{"formula": "SnGe2Si3P6", "case": "2D sheet", "xc": "PET-MAD-S 1.6+D3(BJ) (machine-learned potential)", "E_mix (reference: GeSiP2 and SnSiP2 sheets of the same type) [meV atom⁻¹]": 6.507}
{"formula": "Sn2GeSi3P6", "case": "2D sheet", "xc": "PBE+D3(BJ)", "remark": "doubtful: it includes the strain energy of another functional's geometry", "E_mix (reference: GeSiP2 and SnSiP2 sheets of the same type) [meV atom⁻¹]": 6.313}